Computed values

r2SCAN gives CaBr2O4 (C2/m) (gap: HSE06, wavelength: 589, thickness: 500) a computed Kane energy parameter of the lowest vertical band-to-band transition of 0.54 eV.
r2SCAN predicts that LiGaRh4O8 (lithium gallium rhodium oxide) (F-43m) has an electronic dielectric permittivity ε_el (r2SCAN meta-GGA) of 6.58.
r2SCAN gives intermetallic CaPdGa (Pnma) a solar absorptivity of a planar surface of 35 %, a plasmonic figure of merit −ε′/ε″ at 633 nm of 0.78, a reflectance at 633 nm of 65 % and a T_vis (daylight, 10 nm thick film) of 38 %.
r2SCAN predicts that NaLi4CuN2 (sodium lithium copper nitride) (Imm2) has a net magnetic moment μ of 0.0 μ_B/atom.
DD-r²SCANH with spin-orbit coupling gives Na2Li2Cu2Se3 (sodium lithium copper selenide) (I4mm) an offset of the lowest direct gap above the band gap computed with DD-r²SCANH of 0.00 eV.
r2SCAN predicts that bismuth antimonide (R-3m) has a formation enthalpy of 0.0 eV/atom.
r²SCAN+rVV10 predicts that cubic Ca3PCl3 has a net magnetic moment μ of 0.0 μ_B/atom.
In experiments on KSbS2 (C2/c), the density is 3.19 g/cm³ (direct density measurement). r²SCAN+rVV10 gives KSbS2 (C2/c) a density ρ of 3.26 g/cm^3 and a cohesive energy of 3.34 eV/atom.